Computed values

r2SCAN+rVV10 run on α-cristobalite SiO2(101) surface with a single-silanol density of 4.9 nm⁻², reaction O-H* + MoOCl4 → O-MoOCl3* + HCl, in-plane cell area 1.63 nm² (remark: this method missed its lab check on barriers; a lower path may exist) finished: activation barrier (from the adsorbed state) = 0.78 eV, transition-state energy (relative to the separated reactants) = -0.15 eV
HSE06-D3(BJ)//r2SCAN+rVV10 run on H-terminated Si(110) except at the reaction site, reaction I* + H* → HI(g) (recombinative desorption) at two bonded surface atoms (Si-I and Si-H), in-plane supercell area 1.25 nm² (remark: r2SCAN+rVV10 missed its lab check on barriers) finished: activation barrier = 2.96 eV